We ran rVV10 on the point defect Al$_\text{Sn}$ (4-fold site) in SnS (tin sulfide) [Amm2] (x_Al = 16.7%) (remark: doubtful: the cells may differ in a second way, such as a distortion that only some of them made, so their differences needn't come from the stated change) and found that its density of states within about 0.4 eV of the Fermi level is 0.222 states/eV per atom.
When the point defect Cu$_\text{Fe}$ in CaRuFeSi$_2$ (calcium ruthenium iron silicide) [I-4m2] (sublattice concentration 1/5) is calculated with DFT-r2SCAN (remark: doubtful: the average over energy may be far from the value at the Fermi level itself, and can even change the other way), the density of states within about 0.4 eV of the Fermi level is 0.576 states/eV per atom.
When the point defect v$_\text{Ba}^{0}$ in Ba-Cu-Sn compound BaCuSn [P-6m2] (24-atom supercell) is calculated with DFT-r2SCAN, the density of states within about 0.4 eV of the Fermi level is 0.742 states/eV per atom.
When the point defect v$_\text{Ag}^{0}$ in Hf-Rh-Ag compound HfRh$_2$Ag [P4/mmm] (32-atom supercell) is calculated with DFT-PBEsol, the density of states within about 0.4 eV of the Fermi level is 0.875 states/eV per atom.
When the Ti-W-Cu-Al compound Ti$_2$WCuAl$_8$ [Amm2] is calculated with DFT-HSE06, the density of states within about 0.4 eV of the Fermi level is 0.323 states/eV per atom.
We ran DFT-r2SCAN on HfLi4Hg [C2/m] and found that its density of states within about 0.4 eV of the Fermi level is 0.557 states/eV per atom, its shear modulus (Hill average) is 10.59 GPa, its Young's modulus (Hill average) is 28.51 GPa, its highest zone-centre vibration of the computed cell is 390.4 cm⁻¹, its Poisson's ratio (Hill average) is 0.346 and its longitudinal speed of sound in a polycrystal is 2.733 km/s.
We ran DFT-PBEsol on a neutral Fe-on-La antisite in LaTi2FeO6 [R3] (40-atom cell) and found that its density of states within about 0.4 eV of the Fermi level is 0.483 states/eV per atom, its spin polarisation near the Fermi level is -84.04 %, its net spin moment of the cell is 17 μB and its largest spin moment on one atom is 3.539 μB.
When the point defect Zn$_\text{Cd}$ in Y$_2$CdGe$_2$ (yttrium cadmium germanide) [P4/mbm] (sublattice concentration 1/6) is calculated with vdW-DF-C09, the density of states within about 0.4 eV of the Fermi level is 0.317 states/eV per atom.
When Ti substituting for Cr in Cr2B [I4/mcm] (1 in 16) is calculated with DFT-HSE06, the density of states within about 0.4 eV of the Fermi level is 0.428 states/eV per atom.
When the point defect Fe$_\text{Mn}$ (next to 6 Te and 1 Ti) in Mn$_2$TiCrTe$_6$ (manganese titanium chromium telluride) [R3] (sublattice concentration 1/8) is calculated with HISS, the density of states within about 0.4 eV of the Fermi level is 0.376 states/eV per atom, the spin polarisation near the Fermi level is 16.60 %, the net spin moment of the cell is 9.539 μB and the largest spin moment on one atom is 4.615 μB.
When the Fe-Mo-Co compound FeMoCo$_{16}$ [C2/m] is calculated with DFT-HSE06, the density of states within about 0.4 eV of the Fermi level is 0.360 states/eV per atom, the spin polarisation near the Fermi level is -9.37 % and the largest spin moment on one atom is 3.273 μB.
We ran DFT-HSE06 on MgPd$_7$As$_2$Te$_2$ [I4/mmm] and found that its density of states within about 0.4 eV of the Fermi level is 0.320 states/eV per atom.
We ran DFT-r2SCAN on the point defect v$_\text{Ge}^{0}$ (next to 2 Ge, 2 Ir and 4 Ni) in IrNiGe$_2$ (iridium nickel germanide) [Pmc2$_1$] (32-atom supercell) and found that its density of states within about 0.4 eV of the Fermi level is 0.404 states/eV per atom.
We ran HISS on TaMo$_3$Ge$_4$Si$_4$ [Pm] and found that its density of states within about 0.4 eV of the Fermi level is 0.148 states/eV per atom.
When RbAmCO$_5$ [P6$_3$/mmc] is calculated with DFT-r2SCAN (remark: doubtful), the density of states within about 0.4 eV of the Fermi level is 0.334 states/eV per atom and the spin polarisation near the Fermi level is 100 %.
We ran DFT-HSE06 on the point defect Ni$_\text{Al}^{0}$ in La-Ni-Al compound LaNi$_2$Al$_3$ [P6/mmm] (36-atom supercell) and found that its density of states within about 0.4 eV of the Fermi level is 0.509 states/eV per atom.
We ran DFT-HSE06 on a neutral Ge vacancy (site 7 of 8) in Ge8SiC [Imm2] (50-atom cell) and found that its density of states within about 0.4 eV of the Fermi level is 0.052 states/eV per atom.
When Pb substituting for In in Ge2BiInTe5 [P3m1] (1 in 4) is calculated with rVV10, the density of states within about 0.4 eV of the Fermi level is 0.318 states/eV per atom.
When the point defect Tl$_\text{Al}$ in Ag-Al compound Ag$_7$Al [Fm-3m] (sublattice concentration 1/4) is calculated with DFT (LDA) (remark: doubtful), the density of states within about 0.4 eV of the Fermi level is 0.260 states/eV per atom.
When the point defect Pb$_\text{As}$ (site 2 of 3) in Ca$_2$Pt$_3$CuAs$_4$ (calcium platinum copper arsenide) [C222] (sublattice concentration 1/12) is calculated with optB88-vdW, the density of states within about 0.4 eV of the Fermi level is 0.381 states/eV per atom.
When the point defect Pt$_\text{Ni}$ in Sr-Ni-Cu-Zn compound SrNiCuZn [R3m] (sublattice concentration 1/8) is calculated with HSE12s, the density of states within about 0.4 eV of the Fermi level is 0.366 states/eV per atom.
When La2IrRh3Ga4 [P-4m2] is calculated with DFT-r2SCAN, the density of states within about 0.4 eV of the Fermi level is 0.476 states/eV per atom.
Measurements on CoPt3 (Pm-3m) find an ordered moment of 1.64 μB (L1_2 ordered, for Co, bulk, chemically ordered, polarized neutron scattering). We ran DFT (LDA) on the Co-Pt compound CoPt$_3$ [Pm-3m] and found that its density of states within about 0.4 eV of the Fermi level is 1.390 states/eV per atom, its spin polarisation near the Fermi level is -41.59 % and its largest spin moment on one atom is 1.742 μB.
We ran DFT-PBEsol on the point defect Zn$_\text{Mn}$ in φ-Mn$_3$Al$_{10}$ (sublattice concentration 1/6) and found that its density of states within about 0.4 eV of the Fermi level is 0.489 states/eV per atom, its spin polarisation near the Fermi level is -2.48 % and its largest spin moment on one atom is 0.984 μB.